Simulation summary

Q: What does r²SCAN give for lithium aluminum disulfide (LiAlS₂) [I-42d]?
A: The net spin moment is 0.00 μ_B/atom.

Task: estimate the r²SCAN result for potassium copper iron fluoride (KCuFeF₆) [Cc].
Answer: current spin polarization along the optimal direction 0.0 %, maximum altermagnetic spin splitting 0.00 eV and average altermagnetic spin splitting 0.000 eV

Q: What does r²SCAN+U+rVV10 give for lithium iron bromide (LiFe₂Br₆) [Pnnm]?
A: The ΔEf is -0.91 eV atom⁻¹.

Task: estimate the r²SCAN result for Co3ZnN [Pm-3m].
Answer: calculated density 8.27 g cm⁻³, E_coh 4.14 eV atom⁻¹ and density of states at the Fermi energy 0.497 per eV per atom

Task: estimate the r²SCAN result for LuMn2 [Cmcm].
Answer: calculated density 8.36 g cm⁻³, energy relative to competing phases 17 meV atom⁻¹, E_coh 3.70 eV atom⁻¹ and density of states at the Fermi energy 0.74 per eV per atom

Q: What does PBE give for rubidium lead lutetium fluoride (RbPbLuF₆) [Pc]?
A: The calculated density is 5.45 g cm⁻³, the energy relative to competing phases is 28 meV atom⁻¹ and the E_coh is 4.84 eV atom⁻¹.

Task: estimate the HSE06 result for Cu₂ZnSnSe₂S₂ [Fmm2].
Answer: calculated energy band gap 0.83 eV

Task: estimate the r²SCAN+rVV10 result for SiF₃ [P2₁/c].
Answer: net spin moment 0.00 μ_B/atom

Task: estimate the PBEsol result for titanium(II) fluoride (TiF₂) [Fm-3m] (remark: without LO-TO splitting).
Answer: highest optical phonon frequency at Γ 365 1/cm

Q: What does r²SCAN give for LiScTe2 [P-3m1]?
A: The mean atomic volume is 25.8 Å^3/atom.

Task: estimate the r²SCAN result for potassium iron phosphide (K₅Fe₂P₄) [C2].
Answer: net spin moment 0.00 μ_B/atom

Task: estimate the r²SCAN result for cobalt beryllium germanide (Co₂BeGe₂) [P-3m1].
Answer: ΔEf -0.07 eV atom⁻¹

Task: estimate the G₀W₀@r²SCAN result for lithium magnesium orthosilicate (Li₂MgSiO₄) [I-42m] (start: r²SCAN).
Answer: minimum direct G0W0 band gap (r2SCAN starting point) 8.72 eV and minimum direct gap minus fundamental gap from G0W0 on top of r2SCAN 0.41 eV

Q: What does r²SCAN give for NaVH4 [P-6]?
A: The ΔEf is -0.18 eV atom⁻¹.

Q: What does PBE give for intermetallic TiNi₃ [R-3m]?
A: The calculated density is 7.90 g cm⁻³, the energy relative to competing phases is 4 meV atom⁻¹, the E_coh is 5.37 eV atom⁻¹ and the density of states at the Fermi energy is 0.28 per eV per atom.

Q: What does r²SCAN give for Eu₂BrF₃ [P-3m1]?
A: The calculated density is 6.67 g cm⁻³, the energy relative to competing phases is 40 meV atom⁻¹ and the E_coh is 5.04 eV atom⁻¹.

Q: What does r²SCAN give for intermetallic TiPtGa [P6₃/mmc]?
A: The calculated density is 11.16 g cm⁻³, the energy relative to competing phases is 13 meV atom⁻¹, the E_coh is 5.30 eV atom⁻¹ and the density of states at the Fermi energy is 0.34 per eV per atom.

Q: What does r²SCAN give for TaNiPt [I4mm]?
A: The bulk modulus K is 252 GPa.

Task: estimate the r²SCAN+rVV10 result for LiPbBr3 [R3c].
Answer: calculated density 5.26 g cm⁻³, energy relative to competing phases 27 meV atom⁻¹ and E_coh 3.13 eV atom⁻¹

Task: estimate the r²SCAN result for LiPr₂S₂F₃ [Immm] (remark: 4f moments left out).
Answer: net spin moment 0.00 μ_B/atom

Task: estimate the r²SCAN with spin-orbit coupling result for ordered K₀.₅Na₀.₅Cl [R-3m].
Answer: valley splitting at the valence band maximum (r2SCAN) 0.000 meV

Q: What does r²SCAN+rVV10 give for sodium bisulfide (NaHS) [P2₁/m] (gap: HSE06, wavelength: 589, thickness: 500)?
A: The calculated EP at the smallest direct gap is 3.14 eV.

Q: What does r²SCAN+rVV10 give for sodium manganese chromium oxide (NaMn₂CrO₆) [C2/m]?
A: The ΔEf is -2.17 eV atom⁻¹.

Q: What does r²SCAN give for intermetallic Ti₃Sn [Fm-3m]?
A: The shear modulus is 44 GPa and the modulus of elasticity is 116 GPa.